At the DFT-r2SCAN level, orthorhombic Ru2Ni2Co (Immm, orthorhombic) shows a minimum optical phonon frequency ω_min at the Γ point (imaginary modes negative) of 115.9 cm^-1.
According to DFT-PBEsol, LaRhAs (I41md) (-2.25% biaxial strain in the (001) plane, other dimensions held) has a minimum optical phonon frequency ω_min at the Γ point (imaginary modes negative) of 72.64 cm^-1.
At the DFT-r2SCAN level, tetragonal CsCuC2 (P42/mmc, tetragonal) (+1.5% uniaxial strain along [110], other dimensions held) shows a minimum optical phonon frequency ω_min at the Γ point (imaginary modes negative) of 29.34 cm^-1, a mean electronic dielectric constant ε∞ of 3.460 and a directionally averaged long-wavelength refractive index of 1.860.
At the DFT-PBEsol level, orthorhombic Al3PAsSb (C222, orthorhombic) shows a minimum optical phonon frequency ω_min at the Γ point (imaginary modes negative) of 70.33 cm^-1.
According to HSE03, WC-type molybdenum phosphide has a minimum optical phonon frequency ω_min at the Γ point (imaginary modes negative) of 416.4 cm^-1.
At the DFT-PBEsol level, rhombohedral La2CoSi (R3m, rhombohedral) shows a minimum optical phonon frequency ω_min at the Γ point (imaginary modes negative) of 51.02 cm^-1.
At the PET-OMat-S+D3(BJ) (machine-learned potential) level, KAgRbIrH6 (F-43m) shows a minimum optical phonon frequency ω_min at the Γ point (imaginary modes negative) of -455.7 cm^-1.
According to DFT-r2SCAN, orthorhombic Y4P3Sb (Cmmm, orthorhombic) has a minimum optical phonon frequency ω_min at the Γ point (imaginary modes negative) of 96.48 cm^-1.
According to DFT-PBEsol, rhombohedral ZrTi4VN6 (R3, rhombohedral) has a minimum optical phonon frequency ω_min at the Γ point (imaginary modes negative) of 203.6 cm^-1, a basal-plane ρe-ph at room temperature of 56.99 uOhm cm, a phonon-limited electrical resistivity ρc at room temperature of 18.16 uOhm cm, an electron-phonon coupling parameter of 0.401 and an electron mean free path at room temperature of 4.965 nm.
At the N12 level, CsAgO2 (Pmmm) shows a minimum optical phonon frequency ω_min at the Γ point (imaginary modes negative) of -28.08 cm^-1.
At the DFT-HSE06 level, cubic Ni2SnO4 (Fd-3m, cubic) (remark: not the ground state) shows a minimum optical phonon frequency ω_min at the Γ point (imaginary modes negative) of 149.1 cm^-1.
According to BEEF-vdW, rhombohedral ScAuTe2 (R-3m, rhombohedral) has a minimum optical phonon frequency ω_min at the Γ point (imaginary modes negative) of 42.81 cm^-1.